Calculated properties

Formula; System; Method; Remark; Ionization energy [eV]; measured
In2SeS; neutral S-on-Se antisite in a sheet, 36-atom cell; LDA; doubtful; 6.45; -
columbite titania; (010) surface, film 5.5 angstroms in thickness; GGA-PBEsol; -; 7.40; TiO2 (anatase, I41/amd): ionisation energy 7.3 eV (valence band maximum relative to vacuum)